Computed values

Q: What does r2SCAN+rVV10 give for a free-standing (110) film of 10 cation layers cut from monoclinic (P21/c) Hf0.5Zr0.5O2 (Hf and Zr in alternate planes, bare) (remark: not checked against measurements)?
A: The ⟨d_bond⟩ in cation layer 1 from the higher-E_vac face is 2.070 Å, the ⟨d_bond⟩ in cation layer 2 from the higher-E_vac face is 2.129 Å, the ⟨d_bond⟩ in cation layer 3 from the higher-E_vac face is 2.125 Å, the ⟨d_bond⟩ in cation layer 4 from the higher-E_vac face is 2.132 Å, the ⟨d_bond⟩ in cation layer 5 from the higher-E_vac face is 2.133 Å and the ⟨d_bond⟩ in cation layer 6 from the higher-E_vac face is 2.132 Å.

Task: estimate the r2SCAN+rVV10 result for a vacuum-separated HfO₂ (001) slab containing 6 cation planes and constructed from the non-centrosymmetric orthorhombic structure (space group Pca2_1) (polar axis c, with 1 × (O²⁻ added on the positive face and O²⁻ taken off on the negative face) per 26 Å² cell, faces named by its polarization as cut) (remark: not checked against measurements; the film left that phase as it relaxed, and what it became depends on the search).
Answer: bond length averaged over cation layer 1 counting inward from the face toward which the polarization points 2.053 Å, bond length averaged over cation layer 2 counting inward from the face toward which the polarization points 2.113 Å, bond length averaged over cation layer 3 counting inward from the face toward which the polarization points 2.119 Å, bond length averaged over cation layer 4 counting inward from the face toward which the polarization points 2.119 Å, bond length averaged over cation layer 5 counting inward from the face toward which the polarization points 2.113 Å and bond length averaged over cation layer 6 counting inward from the face toward which the polarization points 2.053 Å

Q: What does r2SCAN+rVV10 give for an unsupported (110) nanosheet of 3 cation layers taken from the Pbcn polymorph of TiO₂ (isostructural with α-PbO₂) (hkl relative to a 4.5 Å × 5.5 Å × 4.9 Å cell, unpassivated) (remark: not checked against measurements)?
A: The avg. bond length (cation layer no. 1 from the surface, top/bottom avg.) is 1.906 Å and the avg. bond length (cation layer no. 2 from the surface, top/bottom avg.) is 1.938 Å.

Task: estimate the r2SCAN+rVV10 result for a vacuum-separated ZrO₂ (100) slab containing 6 cation layers and constructed from the monoclinic structure (space group P21/c) (uncovered surfaces, 1×2 periodic cell) (remark: not checked against measurements).
Answer: avg. bond length (cation layer no. 1 from the surface, top/bottom avg.) 2.086 Å, avg. bond length (cation layer no. 2 from the surface, top/bottom avg.) 2.139 Å and avg. bond length (cation layer no. 3 from the surface, top/bottom avg.) 2.143 Å

Q: What does r2SCAN+rVV10 give for a free-standing (112̄0)-cut membrane of corundum-structured Al₂O₃ (R3̄c) comprising 6 cationic layers (orientation given for a 4.8 × 4.8 × 13.0 Å bulk cell, uncapped film at its equilibrium in-plane lattice constants, areas referred to the as-cut film) (remark: not checked against measurements)?
A: The avg. bond length (cation layer no. 1 from the surface, top/bottom avg.) is 1.846 Å, the avg. bond length (cation layer no. 2 from the surface, top/bottom avg.) is 1.894 Å and the avg. bond length (cation layer no. 3 from the surface, top/bottom avg.) is 1.894 Å.

Task: estimate the r2SCAN+rVV10 result for a free-standing wurtzite (P6_3mc) GaN(112̄0) slab with 10 cation layers (HF coverage of 1 per 29 Å² on each side) (remark: not checked against measurements).
Answer: avg. bond length (cation layer no. 1 from the surface, top/bottom avg.) 1.880 Å, avg. bond length (cation layer no. 2 from the surface, top/bottom avg.) 1.943 Å, avg. bond length (cation layer no. 3 from the surface, top/bottom avg.) 1.951 Å, avg. bond length (cation layer no. 4 from the surface, top/bottom avg.) 1.948 Å and avg. bond length (cation layer no. 5 from the surface, top/bottom avg.) 1.948 Å